Calculated properties

compound & case & method & result \\
\hline
the gas-phase protolysis ZrCl4 + HBr → ZrBrCl3 + HCl & - & ωB97X-D3(BJ) & R_Zr–Cl (reacting bond in reactant 1) 2.31 Å; Zr-Cl Mayer BO (reacting bond, reactant 1) 1.12; net charge on the Zr atom in reactant 1 by Hirshfeld partitioning 0.63 e; d(H–Br) of the reacting bond in the second reactant 1.42 Å; second-reactant Mayer bond order for the H–Br bond that undergoes reaction 0.99 \\
entrance-channel complex of the gas-phase ZrH2Cl2 + AlH3 → ZrH3Cl + AlH2Cl exchange reaction & total electron spin 0 & ωB97X-D3(BJ) & Zr-Cl bond length (bond that breaks during the reaction) 2.34 Å; MBO of the Zr–Cl bond that breaks in the reaction 1.10; Al-H bond length (bond that breaks during the reaction) 1.70 Å; MBO of the Al–H bond that breaks in the reaction 0.55; Zr–H separation for the bond created by the reaction 2.03 Å; MBO of the Zr–H bond that forms in the reaction 0.41 \\